| Compound | Space group | Case | Functional | Remark | Result |
|---|---|---|---|---|---|
| isolated neutral Ar–Cd diatomic system | - | most stable electronic state found within the spin-unrestricted approach | scalar-relativistic r2SCAN | - | ⟨S**2⟩ at r = 2.2 Å 0.00; ⟨S**2⟩ at r = 2.4 Å 0.00; ⟨S**2⟩ at r = 2.6 Å 0.00; ⟨S**2⟩ at r = 2.8 Å 0.00; ⟨S**2⟩ at r = 3 Å 0.00; ⟨S**2⟩ at r = 3.25 Å 0.00 |
| bare wurtzite ZnO(10-10) | - | ordered monolayer of the phosphonic acid C4H11O3P (R-PO(OH)2 → RPO3H* + H*, R = butyl, H* on a surface anion), Γ = 2.98 molecules nm⁻², 1/cell | r2SCAN+rVV10 on rev-vdW-DF2 geometries | not checked against measurements | monolayer formation energy per molecule from the uncoated substrate and the vapor (negative values favorable) -3.81 eV |
| pre-reaction complex of the gas-phase silylation RuCl2(CO)3 + Si2H6 → Ru(SiH3)Cl(CO)3 + SiH3Cl | - | singlet | r2SCAN-D4//ωB97X-D3(BJ) | not checked against measurements | ΔH(298 K) relative to separated reactants -57.8 kJ mol⁻¹ |
| a-InGaZnO$_{4}$ obtained at a quenching rate of 270 K ps⁻¹ | - | In atom (bonded to 6 O; 3.90 Å from the defect) at an O vacancy holding one H (charge -1; as H on metal; the missing O was bonded to 1 In, 1 Ga and 2 Zn; nearest metals Zn at 1.7 Å, Zn at 1.8 Å, Ga at 1.8 Å, In at 2.6 Å and Zn at 3.3 Å) | LAK on r2SCAN geometries | such values missed their lab check, which had only other elements; a learned potential made the glass; it may ionize in a larger cell; metals trap two of the electrons, and in HSE06 such forms are almost never as stable as charge +1 | ¹¹⁵In nuclear quadrupole coupling constant (C_Q) -148 MHz |
| an isolated pair of neutral Ar and Rh atoms | - | lowest electronic state found, relative to the separate atoms | scalar-relativistic CCSD(T) | not checked against measurements | interatomic potential at 0.7 Å 509.0 eV; interatomic potential at 0.8 Å 302.9 eV; interatomic potential at 0.9 Å 181.9 eV; interatomic potential at 1 Å 112.8 eV; interatomic potential at 1.1 Å 72.12 eV; interatomic potential at 1.2 Å 46.87 eV |
| otherwise H-covered Si(110) | - | band of the Ge-H stretch of GeH bonded to Ge and two Si (one mode per cell) at the reacting site before the step GeH3* → GeH* + H2(g) (at two bonded surface atoms (Ge-GeH3 and Ge-H)), 1.3 nm² cell | rev-vdW-DF2 | - | ν̃_harm 1971 cm^-1 |
| InAs (F-43m) with C on 3.12% of the As sites (5.6×10²⁰ cm⁻³) | - | periodic array of neutral dopants, at the undoped r2SCAN+rVV10 lattice, no spin-orbit coupling | TASK on r2SCAN geometries | not checked against measurements | E$_{V}$ − E$_{F}$ (undoped host with the same number of holes in jellium) 0.187 eV |
| the reaction PH* → H* + P* on Rh(111) | - | - | rev-vdW-DF2 | not checked against measurements | ΔE$_{rxn}$ (species adsorbed separately) -0.59 eV |
| gaseous AsCl2 | - | name: arsenic dichloride | r2SCAN-D4//ωB97X-D3(BJ) | not checked against measurements | vertical IP 8.75 eV; adiabatic ionization potential 8.66 eV; vertical electron affinity 1.38 eV |
| polar o-Hf$_{0.5}$Zr$_{0.5}$O$_{2}$ with 6.25% of the cations replaced by Ti | - | film orientation (001), biaxial strain 0%, one Hf$_{15}$Zr$_{15}$Ti$_{2}$O$_{64}$ SQS, switching path: uniform, polar ↔ spacer layer swap | HSE06 on r2SCAN+rVV10 geometries | not checked against measurements | activation barrier for ferroelectric switching 52.3 meV per formula unit |
| the gas-phase reaction PH2(tBu) → PH3 + Me2C=CH2 | - | - | CCSD(T)//PBE0-D3(BJ) | not checked against measurements | heat of reaction at 298 K (ΔH, negative if exothermic) 83.3 kJ mol⁻¹ |
| trimolybdenum silicide | Pm-3n | (110) surface plane, outer planes as cut: Mo2/Mo2/Mo2/Si2 at depths of 0.0/0.9/1.7/2.6 Å | r2SCAN+rVV10//rev-vdW-DF2 | not checked against measurements | E$_{vac}$ − E$_{F}$ 4.17 eV |